cleavage of adsorbed SiH into coadsorbed H and Si on an Rh(211) surface with a preexisting Si coverage of 20.6 nm⁻² (slab cell with a surface area of 1.07 nm²) was studied in optB88-vdW//rev-vdW-DF2 (remark: the same calculation in rev-vdW-DF2 missed its lab check on clean surfaces' barriers; the layer has a lower arrangement that the search missed; the barrier may be too high, as the path starts above the reactants' lowest state; counts from the reactant's rearranged layer; the top may be too high, as its layer is in a higher form than the reactant's; a lower path, on which other bonds change too, may exist), where its ΔΔE_TS (covered − clean, each vs. gas phase) equals 3.32 eV.
Within RPBE//rev-vdW-DF2, the reaction Ru(cymene)(chd)* → Ru(cymene)* + chd* on Ru(0001) precovered with 0.6 cymene per nm² (1.59 nm² cell, chd: 1,3-cyclohexadiene, cymene: p-cymene) (remark: the clean surface's value is doubtful; DFT didn't follow the whole path; the saddle is mainly another motion than the bond's breaking; it binds differently on the clean surface) is found to have a ΔΔE_TS (covered − clean, each vs. gas phase) of 3.78 eV.
Within optB88-vdW//rev-vdW-DF2, H2* dissociation to 2 H* on the Ir(111) surface covered with 2.5 EtCp per nm² (slab cell with a surface area of 1.61 nm²) (remark: the same calculation in rev-vdW-DF2 missed its lab check on clean surfaces' barriers; the saddle is mainly another motion than the bond's breaking; the clean surface's cell may differ in width; the clean surface's value is doubtful) is found to have a ΔΔE_TS (covered − clean, each vs. gas phase) of 0.35 eV.
Within RPBE//rev-vdW-DF2, the reaction H2* + Cl* → HCl* + H* on Al-terminated θ-CuAl2(001) precovered with 9.6 Cl per nm² (1.46 nm² cell) (remark: the layer has a lower arrangement that the search missed; the barrier may be too high, as the path starts above the reactants' lowest state; the surface itself rearranges; may include a further rebuilding of the surface) is found to have a ΔΔE_TS (covered − clean, each vs. gas phase) of 0.97 eV.
the reaction SiH2Cl2* → SiHCl2* + H* on Ni/Si-terminated NiSi(111) precovered with 1.9 acac per nm² (1.54 nm² cell, acac: acetylacetonate) was studied in rev-vdW-DF2 (remark: this method missed its lab check on clean surfaces' barriers; it binds differently on the clean surface; the clean surface's cell may differ in width), where its ΔΔE_TS (covered − clean, each vs. gas phase) equals -0.28 eV.
the reaction Ru(acac)2(CO)2* → Ru(CH3C(O)CC(CH3)O)(acac)(CO)2* + H* on Al-terminated RuAl(100) precovered with 1.9 acac per nm² (1.61 nm² cell, acac: acetylacetonate) was studied in rev-vdW-DF2 (remark: this method missed its lab check on clean surfaces' barriers; the barrier may be too high, as the path starts above the reactants' lowest state; the clean surface was searched harder than the layer), where its ΔΔE_TS (covered − clean, each vs. gas phase) equals 0.88 eV.
Within r²SCAN+rVV10//rev-vdW-DF2, SiClF* → SiCl* + F* on Si-terminated C54-TiSi2(111) (17.6 preadsorbed Si/nm²) (slab cell with a surface area of 1.36 nm²) (remark: the same calculation in rev-vdW-DF2 missed its lab check on clean surfaces' barriers; the layer has a lower arrangement that the search missed; the surface itself rearranges; the layer rearranges into a lower form than its reference; the search may have missed a lower arrangement of the layer) is found to have a ΔΔE_TS (covered − clean, each vs. gas phase) of -0.71 eV.
Within r²SCAN+rVV10//rev-vdW-DF2, H2* → 2 H* on Cp-precovered Mo(110) (1.7 Cp/nm²) (slab cell with a surface area of 1.75 nm²) (remark: the same calculation in rev-vdW-DF2 missed its lab check on clean surfaces' barriers; the clean surface's cell may differ in width) is found to have a ΔΔE_TS (covered − clean, each vs. gas phase) of 0.05 eV.
the reaction HCl* → Cl* + H* on Al/Sc-terminated Al3Sc(111) precovered with 8.6 Cl per nm² (slab cell with a surface area of 1.16 nm²) was studied in RPBE//rev-vdW-DF2 (remark: the clean surface's value is doubtful; it binds differently on the clean surface), where its ΔΔE_TS (covered − clean, each vs. gas phase) equals 0.89 eV.
Within rev-vdW-DF2, the reaction Mo(N(CH3)2)4* → Mo(N(CH3)2)3* + N(CH3)2* on Si-terminated tetragonal MoSi2(112) precovered with 6.1 Cl per nm² (slab cell with a surface area of 1.65 nm²) (remark: this method missed its lab check on clean surfaces' barriers; the surface itself rearranges; the layer rearranges into a higher form than its reference, and a lower one may exist; the search may have missed a lower arrangement of the layer; may include a further rebuilding of the surface; the clean surface's value is doubtful; it binds differently on the clean surface) is found to have a ΔΔE_TS (covered − clean, each vs. gas phase) of 1.31 eV.
Within r²SCAN+rVV10//rev-vdW-DF2, the reaction Al(C2H5)3* → Al(C2H5)2* + C2H5* on Al/Ni-terminated NiAl(110) precovered with 3.0 (Cp) per nm² (slab cell with a surface area of 1.64 nm²) (remark: the same calculation in rev-vdW-DF2 missed its lab check on clean surfaces' barriers; it binds differently on the clean surface; the clean surface's cell may differ in width) is found to have a ΔΔE_TS (covered − clean, each vs. gas phase) of 1.57 eV.
Within rev-vdW-DF2, the reaction Ta((CH3)3CN)(N(CH3)2)3* → Ta((CH3)3CN)(CH3NCH2)(N(CH3)2)2* + H* on Al-terminated Al3Ta(110) precovered with 15.1 H per nm² (slab cell with a surface area of 1.86 nm²) (remark: this method missed its lab check on clean surfaces' barriers; it binds differently on the clean surface) is found to have a ΔΔE_TS (covered − clean, each vs. gas phase) of 2.00 eV.